First-principles data

According to PBE, FMg<sub>2</sub>ScSe<sub>3</sub> (space group P-6m2) (under biaxial strain of +3% in the (0001) plane) has a cell volume per atom of 19.5 Å3/atom. At the RPBE level, CdCuO2 (space group P3m1) shows a density of states within about 0.4 eV of the Fermi energy of 0.409 states/eV per atom, a spin polarization P close to the Fermi level of -1.13 % and a largest local magnetic moment (spin contribution) of 0.558 μB. According to PBEsol, AgAs<sub>2</sub>CuMn<sub>2</sub> (space group P-4m2) (lattice fixed to that of AgCuMn<sub>2</sub>P<sub>2</sub>) has a nearest-neighbor distance averaged over all atoms of 2.347 Å and a mean first-shell distance ⟨R⟩ for the As site of 2.277 Å. At the SevenNet-l3i5 (machine-learned potential) level, wurtzite AsGa (at p = 0.5 GPa) shows a lowest Γ-point phonon frequency excluding acoustic modes (imaginary reported as negative) of 62.74 cm⁻¹. At the HSE06@PBE level, Cl<sub>3</sub>I<sub>3</sub>Rb<sub>2</sub>Se (space group R3m) shows a theoretical smallest direct gap of 2.308 eV. At the PBE level, CdMgTe<sub>3</sub>Zn (space group P3m1) shows a theoretical smallest direct gap of 0.898 eV. At the PBE level, CuFeMnNi (space group Pmmm) (lattice fixed to that of FeMnPdNi) shows a magnetization M of 1.78 μB per atom. At the PBE level, GaS<sub>2</sub>SeTi<sub>2</sub> (space group C2) (ε = +2.4% along [010], all other strain components zero) shows a density of states within about 0.2 eV of the Fermi energy of 0.780 states/eV per atom, a total energy per atom referenced to zero strain of 2.950 meV per atom and an axial stress under uniaxial loading (tensile positive) of 2.015 GPa. At the PBE level, Mn<sub>8</sub>Nb<sub>3</sub>Si (space group P3m1) shows a cell volume per atom of 12.8 Å3/atom. According to HSE06, GeN<sub>2</sub>Zn (space group R3m) has a theoretical band gap of 0.33 eV. As measured, GeN2Zn (Pna21) has a band gap of 3.3 eV (approximate value). According to PET-OMAD-S (machine-learned potential), PbCdSe2 (space group R-3m) has a c<sub>44</sub> of 28.61 GPa, a ν (Hill average) of 0.317, a polycrystalline longitudinal elastic wave velocity v<sub>l</sub> of 3.357 km s⁻¹, a transverse wave speed c<sub>T</sub> in a polycrystalline solid of 1.738 km s⁻¹ and a Debye temperature derived from elastic moduli of 197.6 K. At the PBEsol level, O<sub>8</sub>Ta<sub>2</sub>TiY (space group C2) shows a ρ of 7.730 g cm⁻³, a nearest-neighbor distance averaged over all atoms of 1.955 Å, a lattice parameter a of 6.749 Å, a lattice constant b of 10.60 Å, a cell parameter along the c axis of 4.956 Å and a cell angle beta (conventional cell) of 130.6 °.